{"compound": "SbTeI", "space_group": "P3m1", "system": "orbitals: I Sb Te", "method": "r2SCAN+rVV10", "Te p contribution to the monolayer valence band maximum [%]": 47, "relative I-s weight at the conduction band edge of the isolated layer [%]": 5, "I p contribution to the monolayer conduction band minimum [%]": 11, "relative Sb-s weight at the conduction band edge of the isolated layer [%]": 0.00, "Sb p contribution to the monolayer conduction band minimum [%]": 66, "relative Te-s weight at the conduction band edge of the isolated layer [%]": 8}